zinc-blende ZnPo(110) surface | r²SCAN+rVV10 | ionisation energy: 4.9 eV
Al2O3: α-Al2O3 with 2 N added and 1 O removed, in charge state −2, structure 861e49 | DFT-r2SCAN | relative energy (starting structure = 0): -1.79 eV
LaIrSb(010) surface (Pnma) | r²SCAN+rVV10 | surface energy per unit area: 1.3 J/m^2
LaAl2Ge2(0001) surface (P-3m1) | DFT-PBE | workfunction: 4.2 eV
HeTi4Al4 (I4/mmm) | DFT-r2SCAN | atomic volume: 15 Å^3/atom
Mg8Os3SiH18 (Cmmm) | DFT-HSE06 | calculated smallest valence-to-conduction band separation at the same k-point: 2.26 eV
Ti3Pt11H2(010) surface (C222) | DFT-r2SCAN | surface energy per unit area: 0.8 J/m^2
CaTa3Mo2N4 (P21/m) | DFT-PBE | atomic volume: 12 Å^3/atom
Si: silicon with 2 B added and 4 Si removed, in charge state −1, structure de1a5f | PBEsol | relative energy (starting structure = 0): -2.93 eV
BaRu2Si2 (I4/mmm) | DFT-PBE | net magnetic moment μ: 0.0 μB/atom
RbLaS2 (R-3m) | DFT-r2SCAN | net magnetic moment μ: 0.0 μB/atom
Th2GaAs(001) surface (P4/mmm) | RPBE | E_a(N2(g) dissociative adsorption, RPBE): 0.28 eV | ΔE‡(N2* dissociation, RPBE): 0.48 eV | E_TS for N2 dissociation in RPBE: 0.19 eV | ΔE_ads of undissociated N2 at the RPBE level: -0.29 eV | final-state energy E_FS for N2 dissociation (adjacent fragments, RPBE): -1.86 eV